When gaseous IrF3Cl (name: chlorotrifluoroiridium) is calculated with r2SCAN-D4//ωB97X-D3(BJ) (remark: not checked against measurements), the vertical ionization energy is 11.47 eV, the VEA is 3.67 eV, the adiabatic EA is 3.91 eV and the E(neutral) − E(anion) at the anion's equilibrium geometry is 4.11 eV.
When gaseous c-C3F6 (name: hexafluorocyclopropane) is calculated with r2SCAN-D4//ωB97X-D3(BJ) (remark: this method's mean absolute error is over its lab check's limit), the vertical ionization energy is 11.50 eV and the adiabatic EA is 0.56 eV.
When gaseous Fe(allyl) (name: (allyl)iron) is calculated with B2GP-PLYP-D3(BJ)//ωB97X-D3(BJ) (remark: not checked against measurements; a ground state's spin is unsure), the vertical ionization energy is 6.68 eV, the adiabatic ionization energy (AIE) is 6.49 eV and the VEA is 0.64 eV.
We ran ωB97M-V//ωB97X-D3(BJ) on gaseous SiEt2Cl (name: chlorodiethylsilicon) (remark: not checked against measurements) and found that its vertical ionization energy is 7.51 eV, its adiabatic ionization energy (AIE) is 6.39 eV, its VEA is 0.86 eV and its E(neutral) − E(anion) at the anion's equilibrium geometry is 2.29 eV.
When gaseous MoH5 (name: molybdenum pentahydride) is calculated with B2GP-PLYP-D3(BJ)//ωB97X-D3(BJ) (remark: not checked against measurements), the vertical ionization energy is 9.00 eV, the first adiabatic ionization energy (cation relaxes to a rearranged structure) is 7.42 eV, the VEA is 0.81 eV, the adiabatic EA is 1.46 eV and the E(neutral) − E(anion) at the anion's equilibrium geometry is 2.52 eV.
When gaseous NbFCl2 (name: dichlorofluoroniobium) is calculated with r2SCAN-D4//ωB97X-D3(BJ) (remark: not checked against measurements), the vertical ionization energy is 8.23 eV, the adiabatic ionization energy (AIE) is 8.04 eV, the VEA is 1.27 eV, the adiabatic EA is 1.65 eV and the E(neutral) − E(anion) at the anion's equilibrium geometry is 2.07 eV.
When gaseous GeCl3(NHtBu) (name: (tert-butylamino)trichlorogermane) is calculated with ωB97M-V//ωB97X-D3(BJ) (remark: not checked against measurements), the vertical ionization energy is 9.43 eV, the adiabatic EA is 1.38 eV and the E(neutral) − E(anion) at the anion's equilibrium geometry is 3.14 eV.
When gaseous GaMePh (name: methyl(phenyl)gallium) is calculated with B2GP-PLYP-D3(BJ)//ωB97X-D3(BJ) (remark: not checked against measurements), the vertical ionization energy is 6.91 eV, the adiabatic ionization energy (AIE) is 5.77 eV, the VEA is 0.76 eV, the adiabatic EA is 1.22 eV and the E(neutral) − E(anion) at the anion's equilibrium geometry is 1.59 eV.
When gaseous GaMe(OH2) (name: aqua(methyl)gallium) is calculated with ωB97M-V//ωB97X-D3(BJ) (remark: not checked against measurements), the vertical ionization energy is 7.30 eV and the adiabatic ionization energy (AIE) is 6.98 eV.
We ran CCSD(T)//ωB97X-D3(BJ) on gaseous MoOS (name: oxosulfidomolybdenum) (remark: not checked against measurements; spin-contaminated) and found that its vertical ionization energy is 8.35 eV and its adiabatic ionization energy (AIE) is 8.20 eV.
We ran ωB97M-V//ωB97X-D3(BJ) on gaseous ZrCpCl2 (name: dichloro(cyclopentadienyl)zirconium) (remark: not checked against measurements) and found that its vertical ionization energy is 6.97 eV and its adiabatic ionization energy (AIE) is 6.91 eV.
When gaseous SeH(OiPr) (name: hydrido(isopropoxo)selenium) is calculated with PBE0-D3(BJ)//ωB97X-D3(BJ) (remark: not checked against measurements), the vertical ionization energy is 8.93 eV, the adiabatic EA is 0.71 eV and the E(neutral) − E(anion) at the anion's equilibrium geometry is 2.24 eV.
We ran ωB97M-V//ωB97X-D3(BJ) on gaseous TeO2(OH) (name: hydroxodioxotellurium) (remark: not checked against measurements) and found that its vertical ionization energy is 10.60 eV, its first adiabatic ionization energy (cation relaxes to a rearranged structure) is 9.29 eV, its VEA is 3.57 eV, its adiabatic EA is 3.97 eV and its E(neutral) − E(anion) at the anion's equilibrium geometry is 4.18 eV.
We ran r2SCAN-D4//ωB97X-D3(BJ) on gaseous Mo(EtCp) (name: (ethylcyclopentadienyl)molybdenum) and found that its vertical ionization energy is 6.03 eV.
We ran r2SCAN-D4//ωB97X-D3(BJ) on gaseous SiMe2(NH2) (name: amidodimethylsilicon) (remark: not checked against measurements) and found that its vertical ionization energy is 6.84 eV, its adiabatic ionization energy (AIE) is 5.78 eV, its VEA is -0.03 eV, its adiabatic EA is 0.57 eV and its E(neutral) − E(anion) at the anion's equilibrium geometry is 1.31 eV.
When gaseous ZrCl2(OEt) (name: dichloro(ethoxo)zirconium) is calculated with PBE0-D3(BJ)//ωB97X-D3(BJ) (remark: not checked against measurements), the vertical ionization energy is 7.29 eV, the adiabatic ionization energy (AIE) is 7.02 eV, the VEA is 0.72 eV, the adiabatic EA is 0.79 eV and the E(neutral) − E(anion) at the anion's equilibrium geometry is 0.85 eV.
When gaseous SiH2F2 (name: difluorosilane) is calculated with B2GP-PLYP-D3(BJ)//ωB97X-D3(BJ), the vertical ionization energy is 12.90 eV and the adiabatic ionization energy (AIE) is 11.98 eV.
We ran ωB97M-V//ωB97X-D3(BJ) on gaseous CaBr (name: calcium monobromide) (remark: not checked against measurements) and found that its vertical ionization energy is 5.94 eV, its adiabatic ionization energy (AIE) is 5.90 eV, its VEA is 1.22 eV, its adiabatic EA is 1.30 eV and its E(neutral) − E(anion) at the anion's equilibrium geometry is 1.30 eV.
We ran CCSD(T)//ωB97X-D3(BJ) on gaseous PtMe2 (name: dimethylplatinum) (remark: not checked against measurements) and found that its vertical ionization energy is 8.50 eV, its adiabatic ionization energy (AIE) is 8.46 eV, its adiabatic EA is 0.91 eV and its E(neutral) − E(anion) at the anion's equilibrium geometry is 1.89 eV.
When gaseous Ta(O)Me2 (name: dimethyloxotantalum) is calculated with r2SCAN-D4//ωB97X-D3(BJ) (remark: not checked against measurements), the vertical ionization energy is 7.79 eV, the adiabatic ionization energy (AIE) is 7.26 eV, the VEA is 0.74 eV, the adiabatic EA is 0.87 eV and the E(neutral) − E(anion) at the anion's equilibrium geometry is 1.03 eV.
When gaseous MgI(NH2) (name: amidoiodomagnesium) is calculated with PBE0-D3(BJ)//ωB97X-D3(BJ) (remark: not checked against measurements), the vertical ionization energy is 8.74 eV, the adiabatic ionization energy (AIE) is 8.68 eV, the VEA is 0.29 eV, the adiabatic EA is 0.87 eV and the E(neutral) − E(anion) at the anion's equilibrium geometry is 1.56 eV.
We ran B2GP-PLYP-D3(BJ)//ωB97X-D3(BJ) on gaseous SiHMe2Cl (name: chlorodimethylsilane) (remark: not checked against measurements) and found that its vertical ionization energy is 10.78 eV and its adiabatic ionization energy (AIE) is 10.05 eV.
When gaseous Zr(NMe2)2(OH)2 (name: bis(dimethylamido)dihydroxozirconium) is calculated with ωB97M-V//ωB97X-D3(BJ) (remark: not checked against measurements), the vertical ionization energy is 7.75 eV and the adiabatic ionization energy (AIE) is 7.05 eV.
When gaseous Ir(CO)(N2) (name: carbonyl(dinitrogen)iridium) is calculated with CCSD(T)//ωB97X-D3(BJ) (remark: not checked against measurements), the vertical ionization energy is 8.40 eV and the adiabatic ionization energy (AIE) is 8.36 eV.